First-principles data

ordered Sn<sub>0.5</sub>Ge<sub>0.5</sub>Se in No. 26 was studied in TPSS (remark: doubtful: it includes the strain energy of another functional's geometry), where its relative energy vs. P21/c ordering equals -0.034 meV per atom.
Within r²SCAN-L, Nb<sub>2</sub>ScO<sub>6</sub> in No. 2 (remark: doubtful: it includes the strain energy of another functional's geometry) is found to have a relative energy vs. P21/c ordering of 7.145 meV per atom.